DFT results

| compound | system | functional | remark | result |
|---|---|---|---|---|
| Ga_Si substitutional impurity at the CoSi$_{2}$(001)∥Si(001) interface, half-monolayer Co structure | 1.69×10¹⁴ per cm² | HSE06 | the contact is strongly strained; an idealized interface; the same calculation in r2SCAN failed its lab check | total energy with the impurity replacing Si in the interior of Si minus that with it at the main interface site 0.88 eV; energy for Si-site substitution in the third atomic layer of Si with respect to the main interfacial site 0.55 eV; energy at the Si site in the second atomic layer of CoSi$_{2}$ relative to the main interface site 0.00 eV; energy for Si-site substitution in the CoSi$_{2}$ interior with respect to the main interfacial site 0.53 eV |
| MoSi$_{2}$ on Si(111), with interfacial Ag | - | r2SCAN with HSE06 band edges | this method failed its lab check | E$_{c}$ − E$_{F}$ at the interface 0.77 eV; E$_{F}$ − E$_{v}$ at the interface 0.35 eV |